DFT results

Crystal	Space group	Case	Functional	Remark	Result
(100)-oriented Ge2 Pt2 Th1 surface	#129	outermost layer Ge2 Pt2 Th1, subsurface Ge2 Pt2 Th1	r²SCAN	-	surface energy σ 1.3 J m⁻²
Al4 O8 Ti1	#12	N at the O position, 4i site at (0.44, 0, 0.08), under the growth conditions most favorable for the defect	r2SCAN with HSE06 band edges	further charges may be stable	E_f(q = 0, E_F = E_VBM) 2.45 eV; E_f(q = -1, E_F = E_VBM) 4.50 eV
beta-SeO2	Pmc21	(010) surface, ending in O over SeO, from the bulk band edges	r2SCAN+rVV10	-	CBM depth below vacuum 4.5 eV
(001)-oriented O7 Pb4 Rb2 surface	#2	outermost layer Pb, subsurface Pb and O	r²SCAN	-	Pb surface-atom displacement along the outward normal, referenced to the slab center 0.09 Å